DFT results

compound; symmetry; case; theory; ΔH_f [eV atom⁻¹]
GaAlO3; R32; -; DFT-r2SCAN; -2.7
Ni0.75Fe0.25WO4; P2/c; random alloy; r2SCAN+U; -2.0
YTi0.5Fe0.5O3; Pnma; random alloy; r2SCAN+U; -3.3
Mn0.5Co0.5Sn2; I4/mcm; statistically disordered mixed crystal; DFT-r2SCAN; 0.1
Zr2Se; Pnnm; -; DFT-r2SCAN; -1.1
Hf0.762Pt0.238Se2; P-3m1; statistically disordered mixed crystal; r2SCAN+rVV10; -1.2
Sr6IrZn; C2/m; -; r2SCAN+rVV10; -0.1
Mg1.762Pd0.238Si; Fm-3m; statistically disordered mixed crystal; DFT-r2SCAN; -0.2